Relaxed structures from a DFT study of these cases:
- the reaction Sn(tfac)3* + F* + Htfac(g) → Sn(tfac)4* + HF(g) (tfac = trifluoroacetylacetonate) at a top Sn atom (originally bonded to 6 F) on SnF4(001)
- the reaction Sn(tfac)4* → Sn vacancy + Sn(tfac)4(g) (tfac = trifluoroacetylacetonate) at a top Sn atom (originally bonded to 6 F) on SnF4(001)
- the reaction Sn* + 4 F* → Sn vacancy + SnF4(g) at a top Sn atom (originally bonded to 6 F) on SnF4(001)
- the reaction Sn* + 4 F* + 4 Htfac(g) → Sn vacancy + Sn(tfac)4(g) + 4 HF(g) (tfac = trifluoroacetylacetonate) at a top Sn atom (originally bonded to 6 F) on SnF4(001)
- the etch reaction SnF4(s) + 4 Htfac(g) → Sn(tfac)4(g) + 4 HF(g) (tfac = trifluoroacetylacetonate) of bulk SnF4 (I4/mmm)
- a top Sn atom (originally bonded to 6 F) carrying 3 tfac (the surface has 3 F fewer; tfac = trifluoroacetylacetonate) on SnF4(001)
- a top Sn atom (originally bonded to 6 F) carrying 4 tfac (the surface has 4 F fewer; tfac = trifluoroacetylacetonate) on SnF4(001)

They can include metastable forms and reference structures, such as a clean host or a free molecule. Learned potentials proposed many of the starting structures, and made any amorphous part.

A slab (C20F128H16O8Sn30), relaxed in r2SCAN+rVV10 with the first 40 atoms held:
202
Lattice="12.8433 0 0 0.0001 12.8432 0 0 0 30" pbc="T T F"
F 6.421 -0.001 6
F 2.568 1.284 6
F 11.558 2.568 6
F 7.705 3.852 6
F 3.853 5.136 6
F 0 6.421 6
F 8.99 7.705 6
F 5.137 8.99 6
F 1.284 10.274 6
F 10.274 11.558 6
Sn 6.421 -0.001 7.871
F 4.495 0.642 7.851
F 10.916 0.641 7.852
Sn 2.568 1.284 7.872
F 0.641 1.926 7.852
F 7.064 1.926 7.851
Sn 11.558 2.568 7.872
F 3.21 3.21 7.852
F 9.632 3.211 7.852
Sn 7.705 3.852 7.872
F 5.779 4.495 7.852
F 12.201 4.494 7.852
Sn 3.852 5.137 7.872
F 1.926 5.779 7.852
F 8.348 5.779 7.852
Sn -0.001 6.421 7.871
F 4.495 7.063 7.851
F 10.916 7.063 7.852
Sn 8.99 7.705 7.872
F 0.642 8.347 7.852
F 7.063 8.348 7.852
Sn 5.137 8.989 7.872
F 3.21 9.632 7.852
F 9.633 9.632 7.852
Sn 1.284 10.274 7.872
F 5.779 10.916 7.852
F 12.201 10.916 7.852
Sn 10.274 11.558 7.872
F 1.927 12.2 7.852
F 8.348 12.2 7.852
F 2.545 7.703 9.748
F 6.423 0.004 9.759
F 2.573 1.287 9.763
F 11.553 2.558 9.761
F 1.279 3.841 9.817
F 7.704 3.838 9.762
F 3.851 5.12 9.759
F 10.266 5.13 9.804
F 6.441 6.402 9.757
F 12.837 6.423 9.761
F 9.001 7.709 9.76
F 5.139 9.002 9.762
F 11.54 9.009 9.829
F 1.275 10.282 9.76
F 7.747 10.307 9.824
F 3.839 11.612 9.822
F 10.278 11.565 9.762
F 8.968 1.255 9.877
F 5.142 2.527 9.867
F 0.024 12.838 9.866
Sn 6.421 6.417 11.647
F 4.478 7.017 11.573
Sn 2.567 7.703 11.638
F 7.112 8.331 11.604
F 3.159 9.649 11.607
F 5.805 10.988 11.641
F 10.911 0.608 11.737
F 0.645 1.925 11.734
F 3.21 3.222 11.711
F 9.635 3.209 11.709
Sn 1.282 3.851 11.707
F 5.79 4.499 11.683
F 12.2 4.493 11.689
Sn 10.272 5.135 11.693
F 1.924 5.787 11.677
F 8.349 5.793 11.698
F 10.901 7.071 11.685
F 0.643 8.345 11.687
Sn 11.557 8.991 11.719
Sn 7.703 10.266 11.714
F 12.21 10.91 11.734
Sn 3.854 11.554 11.711
Sn 0.003 -0.001 11.755
F 4.529 0.619 11.835
Sn 8.993 1.281 11.766
F 7.038 1.855 11.793
Sn 5.135 2.571 11.756
F 9.631 9.669 11.763
F 1.952 12.221 11.781
F 8.316 12.191 11.835
F 5.108 8.916 13.216
F 6.38 6.528 13.537
F 2.636 7.75 13.531
F 9.008 1.291 13.647
F 11.589 2.555 13.631
F 5.113 2.667 13.634
F 1.307 3.921 13.592
F 7.705 3.902 13.594
F 10.309 5.177 13.579
F 3.903 5.281 13.632
F 0.02 6.439 13.603
F 8.97 7.803 13.62
F 11.581 8.947 13.605
F 7.468 10.198 13.608
F 1.322 10.285 13.623
F 3.997 11.363 13.602
F 12.828 12.811 13.641
F 2.563 1.31 13.7
F 10.268 11.458 13.782
Sn 5.175 9.095 15.078
F 8.337 5.752 15.403
F 0.691 1.944 15.519
Sn 11.614 2.542 15.524
F 9.708 3.258 15.524
Sn 7.712 3.755 15.496
Sn 3.898 5.215 15.516
F 1.973 5.891 15.537
Sn 0.011 6.43 15.491
Sn 8.965 7.649 15.502
F 0.656 8.361 15.512
F 3.253 9.551 15.515
Sn 1.306 10.299 15.511
F 10.9 0.635 15.618
Sn 2.701 1.305 15.605
F 3.215 3.334 15.592
F 12.269 4.499 15.55
F 5.825 4.662 15.608
F 10.906 7.027 15.559
F 4.551 7.265 15.607
F 6.984 8.28 15.552
F 12.192 10.841 15.625
F 1.946 12.191 15.58
F 4.481 0.653 15.711
F 7.041 1.991 15.65
F 9.7 9.52 15.743
Sn 10.224 11.538 15.685
F 8.401 12 15.906
F 5.702 10.532 16.147
H 8.097 1.019 17.301
F 0.001 0.008 17.4
F 11.566 2.635 17.402
F 7.85 4.055 17.378
F 3.851 5.352 17.392
F 0.002 6.486 17.375
F 8.901 7.498 17.383
F 1.359 10.162 17.39
F 2.421 1.473 17.469
H 5.974 7.264 17.729
O 10.443 11.483 17.683
H 5.902 12.722 17.691
F 3.728 11.724 17.851
H 6.863 5.774 18.185
C 8.278 0.969 18.374
F 4.168 9.668 18.399
C 6.273 6.617 18.547
C 11.462 11.246 18.466
C 6.351 12.221 18.539
H 9.339 1.012 18.608
C 12.451 12.402 18.605
H 7.779 1.843 18.806
C 4.186 10.954 18.833
C 7.655 12.587 18.926
H 5.373 6.201 19.009
F 11.817 0.565 19.229
C 11.656 10.137 19.222
C 5.613 11.31 19.26
F 0.69 12.097 19.311
O 9.461 9.3 19.411
H 10.563 7 19.454
O 7.005 8.645 19.474
C 10.703 9.107 19.479
C 7.022 7.388 19.565
H 12.235 7.604 19.653
H 12.625 10.029 19.691
O 8.352 11.943 19.794
C 11.191 7.768 19.907
F 3.345 11.033 19.868
O 5.959 10.686 20.323
H 7.675 5.598 20.569
C 7.647 6.675 20.626
Sn 7.954 10.136 20.702
H 11.071 7.696 20.994
O 9.834 10.622 21.601
C 8.121 7.291 21.746
O 8.143 8.55 22.024
F 12.219 11.761 22.335
O 7.252 11.035 22.492
F 8.694 5.153 22.647
F 12.094 9.644 22.777
C 10.087 10.875 22.817
C 8.687 6.465 22.9
C 11.595 10.852 23.092
F 9.951 6.842 23.16
C 7.816 11.235 23.613
C 9.201 11.156 23.834
F 7.969 6.668 24.016
F 11.895 11.099 24.373
H 6.146 12.288 24.394
C 6.896 11.577 24.739
H 9.587 11.35 24.823
H 6.364 10.667 25.031
H 7.427 11.969 25.603

A slab (C20F128H16O8Sn30), relaxed in r2SCAN+rVV10 with the first 40 atoms held:
202
Lattice="12.8433 0 0 0.0001 12.8432 0 0 0 30" pbc="T T F"
F 6.421 -0.001 6
F 2.568 1.284 6
F 11.558 2.568 6
F 7.705 3.852 6
F 3.853 5.136 6
F 0 6.421 6
F 8.99 7.705 6
F 5.137 8.99 6
F 1.284 10.274 6
F 10.274 11.558 6
Sn 6.421 -0.001 7.871
F 4.495 0.642 7.851
F 10.916 0.641 7.852
Sn 2.568 1.284 7.872
F 0.641 1.926 7.852
F 7.064 1.926 7.851
Sn 11.558 2.568 7.872
F 3.21 3.21 7.852
F 9.632 3.211 7.852
Sn 7.705 3.852 7.872
F 5.779 4.495 7.852
F 12.201 4.494 7.852
Sn 3.852 5.137 7.872
F 1.926 5.779 7.852
F 8.348 5.779 7.852
Sn -0.001 6.421 7.871
F 4.495 7.063 7.851
F 10.916 7.063 7.852
Sn 8.99 7.705 7.872
F 0.642 8.347 7.852
F 7.063 8.348 7.852
Sn 5.137 8.989 7.872
F 3.21 9.632 7.852
F 9.633 9.632 7.852
Sn 1.284 10.274 7.872
F 5.779 10.916 7.852
F 12.201 10.916 7.852
Sn 10.274 11.558 7.872
F 1.927 12.2 7.852
F 8.348 12.2 7.852
F 2.545 7.703 9.749
F 6.423 0.004 9.759
F 2.573 1.287 9.763
F 11.553 2.558 9.761
F 1.279 3.841 9.818
F 7.704 3.838 9.762
F 3.851 5.12 9.759
F 10.266 5.13 9.805
F 6.441 6.402 9.758
F 12.836 6.423 9.761
F 9.001 7.709 9.76
F 5.139 9.002 9.762
F 11.54 9.01 9.831
F 1.275 10.282 9.76
F 7.747 10.307 9.825
F 3.839 11.612 9.822
F 10.278 11.565 9.762
F 8.968 1.255 9.878
F 5.141 2.527 9.868
F 0.024 12.838 9.867
Sn 6.421 6.417 11.648
F 4.478 7.016 11.574
Sn 2.566 7.704 11.639
F 7.112 8.331 11.605
F 3.159 9.649 11.608
F 5.804 10.988 11.641
F 10.911 0.609 11.738
F 0.645 1.926 11.735
F 3.21 3.222 11.712
F 9.635 3.21 11.711
Sn 1.282 3.851 11.708
F 5.79 4.5 11.683
F 12.199 4.493 11.69
Sn 10.272 5.135 11.694
F 1.924 5.787 11.678
F 8.349 5.794 11.699
F 10.9 7.072 11.686
F 0.643 8.345 11.688
Sn 11.557 8.992 11.72
Sn 7.703 10.267 11.715
F 12.209 10.911 11.734
Sn 3.854 11.555 11.712
Sn 0.003 -0.001 11.756
F 4.529 0.619 11.836
Sn 8.993 1.282 11.767
F 7.038 1.856 11.794
Sn 5.134 2.571 11.757
F 9.631 9.669 11.763
F 1.952 12.221 11.781
F 8.315 12.192 11.835
F 5.108 8.916 13.217
F 6.38 6.528 13.538
F 2.635 7.751 13.532
F 9.008 1.291 13.647
F 11.589 2.557 13.633
F 5.113 2.668 13.635
F 1.307 3.921 13.593
F 7.705 3.903 13.597
F 10.309 5.178 13.58
F 3.903 5.281 13.634
F 0.019 6.44 13.605
F 8.969 7.804 13.623
F 11.58 8.948 13.606
F 7.469 10.2 13.608
F 1.321 10.286 13.625
F 3.997 11.363 13.603
F 12.828 12.812 13.642
F 2.563 1.311 13.703
F 10.266 11.46 13.784
Sn 5.173 9.096 15.079
F 8.337 5.754 15.406
F 0.692 1.946 15.522
Sn 11.615 2.544 15.526
F 9.709 3.259 15.527
Sn 7.713 3.757 15.499
Sn 3.898 5.216 15.518
F 1.972 5.893 15.538
Sn 0.01 6.432 15.493
Sn 8.963 7.652 15.505
F 0.655 8.363 15.513
F 3.251 9.552 15.516
Sn 1.304 10.302 15.513
F 10.903 0.637 15.62
Sn 2.702 1.306 15.607
F 3.215 3.335 15.595
F 12.269 4.501 15.552
F 5.825 4.664 15.612
F 10.906 7.03 15.562
F 4.549 7.267 15.609
F 6.981 8.281 15.553
F 12.19 10.843 15.627
F 1.947 12.193 15.581
F 4.482 0.655 15.713
F 7.041 1.993 15.653
F 9.697 9.523 15.745
Sn 10.222 11.541 15.687
F 8.4 12.007 15.908
F 5.703 10.538 16.141
H 8.074 1.034 17.315
F 0.004 0.007 17.402
F 11.568 2.636 17.405
F 7.85 4.057 17.381
F 3.85 5.353 17.395
F 0.003 6.487 17.378
F 8.898 7.502 17.386
F 1.358 10.164 17.392
F 2.424 1.472 17.471
H 5.958 7.269 17.742
O 10.441 11.489 17.685
H 5.903 12.712 17.69
F 3.728 11.718 17.849
H 6.865 5.783 18.179
C 8.273 0.969 18.384
F 4.174 9.663 18.393
C 11.461 11.248 18.466
C 6.349 12.216 18.542
H 9.337 1.003 18.602
C 6.27 6.618 18.553
C 12.451 12.402 18.607
H 7.789 1.842 18.836
C 4.184 10.947 18.831
C 7.649 12.587 18.934
H 5.378 6.19 19.018
F 11.818 0.566 19.229
C 11.65 10.138 19.222
C 5.609 11.308 19.265
F 0.688 12.095 19.315
O 9.452 9.311 19.408
O 6.995 8.646 19.485
C 10.692 9.113 19.481
H 10.509 7.006 19.554
C 7.019 7.388 19.571
H 12.202 7.585 19.613
H 12.619 10.028 19.693
O 8.343 11.946 19.808
C 11.179 7.78 19.928
F 3.339 11.021 19.861
O 5.952 10.689 20.331
H 7.686 5.599 20.565
C 7.653 6.676 20.627
Sn 7.948 10.136 20.711
H 11.139 7.758 21.024
O 9.83 10.617 21.604
C 8.127 7.29 21.747
O 8.143 8.548 22.029
F 12.203 11.81 22.278
O 7.245 11.033 22.502
F 8.724 5.153 22.632
F 12.111 9.71 22.8
C 10.087 10.915 22.808
C 8.699 6.463 22.896
C 11.597 10.922 23.073
F 9.958 6.853 23.163
C 7.816 11.273 23.61
C 9.205 11.22 23.822
F 7.976 6.648 24.011
F 11.904 11.22 24.342
H 6.142 12.328 24.38
C 6.902 11.634 24.735
H 9.595 11.451 24.8
H 6.383 10.727 25.055
H 7.436 12.053 25.584

A slab (C20F128H16O8Sn30), relaxed in r2SCAN+rVV10 with the first 40 atoms held:
202
Lattice="12.8433 0 0 0.0001 12.8432 0 0 0 30" pbc="T T F"
F 6.421 -0.001 6
F 2.568 1.284 6
F 11.558 2.568 6
F 7.705 3.852 6
F 3.853 5.136 6
F 0 6.421 6
F 8.99 7.705 6
F 5.137 8.99 6
F 1.284 10.274 6
F 10.274 11.558 6
Sn 6.421 -0.001 7.871
F 4.495 0.642 7.851
F 10.916 0.641 7.852
Sn 2.568 1.284 7.872
F 0.641 1.926 7.852
F 7.064 1.926 7.851
Sn 11.558 2.568 7.872
F 3.21 3.21 7.852
F 9.632 3.211 7.852
Sn 7.705 3.852 7.872
F 5.779 4.495 7.852
F 12.201 4.494 7.852
Sn 3.852 5.137 7.872
F 1.926 5.779 7.852
F 8.348 5.779 7.852
Sn -0.001 6.421 7.871
F 4.495 7.063 7.851
F 10.916 7.063 7.852
Sn 8.99 7.705 7.872
F 0.642 8.347 7.852
F 7.063 8.348 7.852
Sn 5.137 8.989 7.872
F 3.21 9.632 7.852
F 9.633 9.632 7.852
Sn 1.284 10.274 7.872
F 5.779 10.916 7.852
F 12.201 10.916 7.852
Sn 10.274 11.558 7.872
F 1.927 12.2 7.852
F 8.348 12.2 7.852
F 2.543 7.7 9.749
F 6.424 0.004 9.759
F 2.575 1.287 9.763
F 11.553 2.562 9.762
F 1.287 3.843 9.816
F 7.706 3.842 9.763
F 3.855 5.124 9.759
F 10.257 5.131 9.807
F 6.45 6.398 9.766
F 12.835 6.42 9.761
F 8.998 7.705 9.76
F 5.139 8.997 9.762
F 11.543 9.002 9.825
F 1.275 10.281 9.76
F 7.739 10.301 9.829
F 3.842 11.605 9.813
F 10.277 11.566 9.761
F 0.016 -0.001 9.852
F 8.975 1.265 9.883
F 5.145 2.537 9.873
F 4.48 7.025 11.578
Sn 2.566 7.703 11.639
F 7.109 8.334 11.619
F 3.165 9.645 11.606
F 5.8 10.983 11.644
Sn 0.004 -0.001 11.742
F 10.912 0.609 11.743
F 0.65 1.923 11.722
F 3.216 3.227 11.714
F 9.635 3.21 11.727
Sn 1.286 3.849 11.706
F 5.795 4.498 11.7
F 12.205 4.492 11.679
Sn 10.277 5.134 11.695
F 1.93 5.784 11.684
F 8.349 5.789 11.736
Sn 6.421 6.418 11.655
F 10.896 7.073 11.689
F 0.642 8.339 11.686
Sn 11.555 8.992 11.715
F 9.635 9.678 11.743
Sn 7.704 10.269 11.72
F 12.201 10.914 11.72
Sn 3.854 11.554 11.703
F 4.531 0.617 11.82
Sn 8.993 1.281 11.772
F 7.039 1.852 11.788
Sn 5.138 2.57 11.762
F 1.948 12.216 11.756
F 8.314 12.195 11.817
F 5.107 8.938 13.252
F 6.358 6.543 13.542
F 2.641 7.75 13.533
F 11.624 2.543 13.629
F 5.11 2.637 13.643
F 7.678 3.82 13.63
F 1.313 3.911 13.592
F 10.337 5.168 13.579
F 0.02 6.433 13.607
F 8.991 7.898 13.626
F 11.591 8.962 13.602
F 7.472 10.233 13.613
F 1.306 10.283 13.596
F 3.972 11.378 13.596
F 12.839 12.796 13.628
F 2.567 1.297 13.669
F 9.001 1.263 13.654
F 3.921 5.275 13.652
F 10.22 11.439 13.784
Sn 5.152 9.077 15.117
F 8.335 5.795 15.217
F 0.716 1.926 15.52
Sn 11.63 2.527 15.524
F 9.73 3.219 15.485
Sn 7.751 3.802 15.538
Sn 3.902 5.2 15.535
F 1.971 5.878 15.528
Sn 0.006 6.421 15.494
Sn 8.96 7.663 15.501
F 0.646 8.357 15.499
F 3.22 9.553 15.515
Sn 1.259 10.297 15.482
F 10.959 0.609 15.592
Sn 2.709 1.292 15.572
F 3.245 3.306 15.572
F 12.273 4.49 15.558
F 10.908 7.046 15.555
F 6.973 8.294 15.554
F 12.155 10.852 15.619
F 1.928 12.181 15.583
F 4.453 0.554 15.703
F 5.844 4.713 15.671
F 4.532 7.256 15.665
Sn 10.171 11.563 15.684
F 9.674 9.54 15.816
F 6.978 2.115 15.899
F 8.37 12.066 15.943
F 5.623 10.472 16.267
F 8.117 4.333 17.327
F 2.478 1.463 17.449
F 11.629 2.597 17.402
F 3.79 5.304 17.411
F 0.004 6.494 17.378
F 8.86 7.414 17.367
F 1.33 10.166 17.365
H 3.806 11.74 17.472
F 0.119 12.797 17.529
O 10.483 11.601 17.664
F 8.884 1.501 17.949
H 5.921 6.695 17.918
C 11.444 11.221 18.436
H 5.48 0.922 18.549
H 6.967 5.433 18.605
C 3.856 11.642 18.56
C 12.491 12.308 18.683
C 6.219 6.196 18.835
C 6.007 0.032 18.855
H 3.387 10.71 18.862
C 5.291 11.667 18.939
C 8.081 1.441 19.015
F 7.221 2.462 18.976
H 3.325 12.501 18.968
C 7.355 0.096 19.096
O 9.226 9.564 19.079
C 11.514 10.043 19.126
F 11.889 0.468 19.34
H 5.359 5.685 19.272
O 5.798 10.554 19.302
O 6.857 8.376 19.409
C 10.398 9.205 19.392
F 0.68 11.897 19.424
O 8.149 11.987 19.414
H 12.446 9.803 19.617
C 6.776 7.174 19.794
H 9.87 7.2 19.825
H 11.616 7.544 19.993
F 8.853 1.605 20.11
C 10.61 7.935 20.139
Sn 7.62 10.162 20.287
C 7.169 6.728 21.08
H 10.464 8.133 21.208
H 7.074 5.68 21.315
O 9.348 10.845 21.401
O 6.539 11.227 21.742
H 11.027 0.304 21.82
O 7.821 8.857 21.931
C 7.642 7.592 22.027
F 5.095 0.671 22.245
C 9.423 11.838 22.179
H 11.527 11.536 22.347
C 7.002 12.154 22.489
C 10.795 12.326 22.506
C 8.307 12.512 22.725
C 5.872 0.09 23.172
H 8.493 0.507 23.379
C 8.06 7.07 23.403
F 7.851 5.757 23.543
H 10.858 12.713 23.522
F 9.373 7.299 23.593
F 5.105 12.106 23.892
F 6.322 1.052 23.989
F 7.392 7.704 24.373

A slab (C20F128H16O8Sn30), relaxed in r2SCAN+rVV10 with the first 40 atoms held:
202
Lattice="12.8433 0 0 0.0001 12.8432 0 0 0 30" pbc="T T F"
F 6.421 -0.001 6
F 2.568 1.284 6
F 11.558 2.568 6
F 7.705 3.852 6
F 3.853 5.136 6
F 0 6.421 6
F 8.99 7.705 6
F 5.137 8.99 6
F 1.284 10.274 6
F 10.274 11.558 6
Sn 6.421 -0.001 7.871
F 4.495 0.642 7.851
F 10.916 0.641 7.852
Sn 2.568 1.284 7.872
F 0.641 1.926 7.852
F 7.064 1.926 7.851
Sn 11.558 2.568 7.872
F 3.21 3.21 7.852
F 9.632 3.211 7.852
Sn 7.705 3.852 7.872
F 5.779 4.495 7.852
F 12.201 4.494 7.852
Sn 3.852 5.137 7.872
F 1.926 5.779 7.852
F 8.348 5.779 7.852
Sn -0.001 6.421 7.871
F 4.495 7.063 7.851
F 10.916 7.063 7.852
Sn 8.99 7.705 7.872
F 0.642 8.347 7.852
F 7.063 8.348 7.852
Sn 5.137 8.989 7.872
F 3.21 9.632 7.852
F 9.633 9.632 7.852
Sn 1.284 10.274 7.872
F 5.779 10.916 7.852
F 12.201 10.916 7.852
Sn 10.274 11.558 7.872
F 1.927 12.2 7.852
F 8.348 12.2 7.852
F 2.543 7.706 9.731
F 6.424 0.005 9.759
F 2.575 1.288 9.763
F 11.55 2.557 9.761
F 1.28 3.834 9.82
F 7.708 3.836 9.762
F 3.854 5.114 9.758
F 10.26 5.131 9.82
F 6.452 6.395 9.755
F 12.832 6.425 9.76
F 9.001 7.707 9.759
F 5.143 8.999 9.763
F 11.52 9.014 9.841
F 1.268 10.285 9.76
F 7.761 10.311 9.832
F 3.833 11.613 9.797
F 10.279 11.568 9.762
F 0.023 0.001 9.867
F 8.966 1.24 9.908
F 5.151 2.532 9.878
F 4.472 6.999 11.543
Sn 6.42 6.415 11.644
Sn 2.564 7.704 11.621
F 7.136 8.325 11.6
F 3.143 9.656 11.582
F 5.802 10.988 11.598
F 0.645 1.928 11.743
F 3.216 3.227 11.713
F 9.639 3.206 11.726
Sn 1.285 3.853 11.711
F 5.814 4.492 11.703
F 12.204 4.496 11.688
Sn 10.275 5.133 11.709
F 1.917 5.79 11.661
F 8.349 5.791 11.729
F 10.89 7.077 11.701
F 0.636 8.342 11.675
Sn 11.551 8.995 11.729
Sn 7.693 10.264 11.722
F 12.204 10.916 11.732
Sn 3.853 11.555 11.686
Sn 0.006 0.001 11.756
F 4.53 0.616 11.823
F 10.914 0.609 11.758
Sn 8.994 1.279 11.796
F 7.04 1.847 11.811
Sn 5.137 2.569 11.767
F 9.62 9.682 11.792
F 1.962 12.239 11.774
F 8.308 12.18 11.881
F 5.08 8.89 13.132
F 6.388 6.557 13.532
F 2.618 7.745 13.51
F 5.123 2.653 13.645
F 1.316 3.934 13.596
F 10.332 5.181 13.593
F 3.91 5.292 13.597
F 0.023 6.438 13.625
F 11.6 8.957 13.615
F 7.347 10.185 13.617
F 1.334 10.319 13.585
F 4.041 11.356 13.575
F 0.004 12.814 13.641
F 2.597 1.336 13.705
F 9.023 1.276 13.675
F 11.603 2.591 13.659
F 7.742 3.849 13.653
F 8.997 7.888 13.67
F 10.273 11.429 13.793
Sn 5.253 9.154 14.978
F 8.369 5.786 15.334
F 3.293 9.558 15.408
F 0.728 1.955 15.518
Sn 3.946 5.27 15.483
F 2.014 5.933 15.548
Sn 0.042 6.457 15.512
F 4.611 7.311 15.518
Sn 8.988 7.669 15.548
F 0.682 8.392 15.488
Sn 1.363 10.323 15.473
F 10.965 0.639 15.596
Sn 2.744 1.35 15.61
Sn 11.651 2.56 15.552
F 9.751 3.284 15.599
F 3.248 3.392 15.593
Sn 7.751 3.794 15.563
F 12.315 4.519 15.61
F 5.85 4.675 15.563
F 10.93 7.037 15.605
F 7.014 8.336 15.573
F 12.25 10.867 15.628
F 2.013 12.213 15.576
F 4.515 0.686 15.737
Sn 10.275 11.55 15.694
F 7.114 2.027 15.814
F 9.761 9.529 15.834
F 8.454 12.008 15.942
F 5.655 10.593 16.096
H 8.396 0.955 17.44
F 11.631 2.59 17.433
F 7.858 4.234 17.411
F 3.939 5.444 17.364
F 0.067 6.551 17.396
F 8.847 7.456 17.415
F 1.474 10.153 17.35
F 2.47 1.551 17.471
F 0.179 12.839 17.475
H 4.106 9.358 17.672
O 10.572 11.619 17.671
H 3.654 7.631 17.986
H 5.792 0.546 18.247
C 4.15 8.521 18.367
C 11.551 11.269 18.447
F 3.551 11.88 18.407
C 8.458 0.979 18.532
O 6.348 9.27 18.722
C 12.593 12.367 18.656
H 8.005 1.925 18.837
C 5.545 8.26 18.807
H 9.494 0.923 18.853
C 6.263 12.679 18.914
C 7.666 12.678 19.049
O 9.393 9.542 19.076
H 5.232 6.185 19.198
C 11.65 10.109 19.153
F 12.007 0.535 19.314
C 5.916 7.012 19.311
H 3.598 8.856 19.253
C 10.568 9.21 19.394
F 0.803 11.972 19.366
H 10.386 7.115 19.492
O 8.3 11.743 19.648
H 12.585 9.911 19.657
C 5.498 11.894 19.735
C 3.975 12.068 19.665
C 7.111 6.817 19.983
F 3.602 0.45 20.054
F 6.627 4.474 20.083
H 11.931 7.737 20.138
C 10.861 7.914 20.064
F 8.708 5.083 20.15
Sn 7.63 9.815 20.229
O 7.97 7.69 20.305
F 3.346 11.179 20.449
C 7.466 5.42 20.507
O 5.906 11.042 20.607
H 10.407 7.892 21.057
O 9.003 10.171 21.743
F 7.419 5.436 21.856
O 6.51 9.023 21.916
C 8.683 10.554 22.927
F 10.163 12.385 22.888
C 6.472 9.526 23.071
H 4.44 9.808 23.507
C 7.508 10.339 23.601
C 9.835 11.302 23.6
F 10.915 10.509 23.67
H 5.004 8.165 23.77
C 5.271 9.213 23.897
H 7.405 10.736 24.598
F 9.533 11.697 24.844
H 5.412 9.447 24.949
